Crystal  Case  Theory  Remark  log10(k/s⁻¹) from the adsorbed state at 250 °C
amorphous SiO2 with 4.1 OH per nm²  reaction O-H* + Ru(chd)(CO)3 → O-Ru(CO)3(chd·H)* (Ru(chd)(CO)3 = tricarbonyl(1,3-cyclohexadiene)ruthenium) at a full inhibitor layer of acetic acid (bound by AcOH + OH* → C2H3O2* + H2O; 3.4 per nm²), less one molecule per cell,, 1.45 nm² cell, gas at 10 Pa  transition-state theory on rev-vdW-DF2//r²SCAN+rVV10  not checked against measurements; an unconfirmed saddle; one patch of a glass that a learned potential made; the slab has a lower form; with estimated vibrations  -0.7